Computed values

compound & symmetry & theory & result \\
\hline
intermetallic CaZrPt2Sn & I-4m2 & PET-OMat-S (machine-learned potential) & volume 22.6 Å³/atom \\
CsAuCdTe2 & Cmme & GGA-PBEsol & formation energy -0.54 eV/atom \\
intermetallic FePd5 & P-62m & N12 & density of states within about 0.2 eV of the Fermi level 0.812 states/eV per atom; spin polarisation near the Fermi level -53.92 %; largest spin moment on one atom 3.141 μB \\
Pd4Ni & Immm & PBEsol+SOC & calculated band gap 0.00 eV \\